Computed values

Q: What does PET-OMat-S (machine-learned potential) give for MgZn2WAs4 (I-42m)?
A: The VRH shear modulus G is 16.62 GPa, the Young's modulus (Voigt–Reuss–Hill average) is 45.31 GPa, the single-crystal elastic constant C11 is 72.79 GPa, the single-crystal elastic constant C12 is 44.36 GPa, the single-crystal elastic constant C13 is 46.65 GPa and the single-crystal elastic constant C33 is 74.19 GPa.

Task: estimate the GFN1-xTB (tight binding) result for Al4InNPAs3 (Cm).
Answer: VRH shear modulus G 27.62 GPa, Young's modulus (Voigt–Reuss–Hill average) 73.04 GPa, Voigt-Reuss-Hill Poisson ratio ν_VRH 0.322, H_V (empirical estimate) 4.171 GPa, aggregate compressional wave velocity V_P 5.098 km s⁻¹ and polycrystalline shear wave velocity 2.612 km s⁻¹

Task: estimate the MACE-MPA-0 (machine-learned potential) result for Y2IrNiB2N2 (P-4m2).
Answer: VRH shear modulus G 92.06 GPa, Young's modulus (Voigt–Reuss–Hill average) 237.6 GPa, single-crystal elastic constant C11 272.7 GPa, single-crystal elastic constant C12 157.7 GPa, single-crystal elastic constant C13 126.6 GPa and single-crystal elastic constant C33 332.9 GPa

Q: What does PET-MAD-S 1.6+D3(BJ) (machine-learned potential) give for Ra4Sr2Se3S3 (C2)?
A: The VRH shear modulus G is 22.70 GPa, the Young's modulus (Voigt–Reuss–Hill average) is 58.33 GPa, the largest normal-mode wavenumber at the simulation cell's Brillouin-zone center is 225.9 1/cm, the ΔH_mix relative to Ra2SrS3 (Immm) and Ra2SrSe3 (Immm) is 8.578 meV/atom, the Voigt-Reuss-Hill Poisson ratio ν_VRH is 0.285 and the aggregate compressional wave velocity V_P is 3.639 km s⁻¹.